HSE06 run on MgHfIrAl (F-43m) finished: electronic part of the relative permittivity (εel) = 15.5, real part of the refractive index = 3.94, birefringence Δn = 0.000, sub-bandgap reflectance = 0.354, electronic polarisability = 12.9 Å³ per formula unit
HSE06 run on Ca3MgFe2(CO3)6 (P-1) finished: electronic part of the relative permittivity (εel) = 2.76, real part of the refractive index = 1.66, birefringence Δn = 0.192, sub-bandgap reflectance = 0.062, electronic polarisability = 28.7 Å³ per formula unit
HSE06 run on CsAl(SO4)2 (P-3m1) finished: electronic part of the relative permittivity (εel) = 2.26, real part of the refractive index = 1.50, birefringence Δn = 0.001, sub-bandgap reflectance = 0.040, electronic polarisability = 13.1 Å³ per formula unit
r2SCAN run on Ca3Zr2SnN6 (C2/m) finished: electronic part of the relative permittivity (εel) = 7.81, ionic permittivity = 39.8, real part of the refractive index = 2.79, birefringence Δn = 0.345, sub-bandgap reflectance = 0.224, electronic polarisability = 26.4 Å³ per formula unit
HSE06 run on AgB3O5 (Pna21) finished: electronic part of the relative permittivity (εel) = 3.12, real part of the refractive index = 1.77, birefringence Δn = 0.068, sub-bandgap reflectance = 0.077, electronic polarisability = 8.24 Å³ per formula unit
r2SCAN and r2SCAN+rVV10 run on Cs2PdBi2 (Cmcm) finished: electronic part of the relative permittivity (εel) = 9.24, ionic permittivity = 4.36, real part of the refractive index = 3.04, birefringence Δn = 0.567, sub-bandgap reflectance = 0.255, electronic polarisability = 34.9 Å³ per formula unit
r2SCAN run on cesium heptafluoroxenate(VI) (CsXeF7) (P213) finished: electronic part of the relative permittivity (εel) = 2.43, ionic permittivity = 4.13, real part of the refractive index = 1.56, birefringence Δn = 0.000, sub-bandgap reflectance = 0.048, electronic polarisability = 12.0 Å³ per formula unit
r2SCAN run on BiGaSnO5 (C2/c) (remark: has imaginary modes) finished: electronic part of the relative permittivity (εel) = 4.79, real part of the refractive index = 2.19, birefringence Δn = 0.112, sub-bandgap reflectance = 0.139, electronic polarisability = 14.2 Å³ per formula unit, highest infrared-active longitudinal optical mode frequency = 754 cm-1